Simulation summary

[HSE06] In3PdPt2 (space group P-3m1): energy of formation = -0.64 eV per atom
[HSE06] Co3HfIn3Zn3Zr2 (space group Imm2): energy of formation = -0.05 eV per atom
[r²SCAN] K2PbSSe (space group P21/m): energy of formation = -1.07 eV per atom
[HSE06] AlPt2SbZr2 (space group I-42d): energy of formation = -1.25 eV per atom
[PET-OMat-S (machine-learned potential)] AsCaSY (space group R3m): energy of formation = -1.77 eV per atom
[LDA] La2AlGaO6 (space group R-3) (remark: doubtful: it includes the strain energy of another functional's geometry): energy of formation = -3.39 eV per atom
[LDA] GaInN6Sc4 (space group P3m1) (remark: doubtful: it includes the strain energy of another functional's geometry): energy of formation = -1.64 eV per atom
[HSE06] As2CaNi2Sc (space group P-3m1) (remark: doubtful: it includes the strain energy of another functional's geometry): energy of formation = -1.02 eV per atom
[r2SCAN+rVV10] Br3Cu2I3Te (space group P1): energy of formation = -0.48 eV per atom
[r²SCAN] LuNiZn4 (space group P-6m2): energy of formation = -0.35 eV per atom
[PBEsol] Ba2F8Sn (space group C2/m): energy of formation = -3.30 eV per atom
[PET-OMat-S (machine-learned potential)] As2BaZr (space group P63/mmc): energy of formation = -1.08 eV per atom